Hf₂Zr₃VN₆ (hafnium zirconium vanadium nitride) in P-62m; HSE06; volume per atom 11 Å^3/atom
PdZn₃ intermetallic in P6₃/mmc; r²SCAN; volume per atom 14 Å^3/atom
ordered AuTe₀.₅S₁.₅ in Cc; PET-OMAD-S (machine-learned potential); volume per atom 23 Å^3/atom
Ca₂SnSb₂ (calcium tin antimonide) in Immm; optB86b-vdW; volume per atom 29 Å^3/atom
V2Mo3 in R-3m; PBEsol; volume per atom 14 Å^3/atom
BaAl₂ZrO₆ (barium aluminum zirconium oxide) in P-3m1; r²SCAN; volume per atom 13 Å^3/atom
Cs₂SiH₆ in Fm-3m; LDA; volume per atom 15 Å^3/atom
Sr3In4 in Immm; WC (remark: doubtful: it relaxed to a cell whose proportions differ from the given one's by over 8%); volume per atom 32 Å^3/atom
Ba₂TlTaO₆ (barium thallium tantalum oxide) in Fm-3m, under uniaxial strain of -0.8% in the [001] direction; HSE06; volume per atom 15 Å^3/atom
CsAcSeTe in R3m, -1.6% uniaxial strain along [0001]; HSE06; volume per atom 42 Å^3/atom
ordered Zn₀.₂₅Cd₀.₇₅S in P-43m; PBEsol; volume per atom 23 Å^3/atom
ScBa₂TaO₆ (scandium barium tantalum oxide) in Amm2; r²SCAN; volume per atom 14 Å^3/atom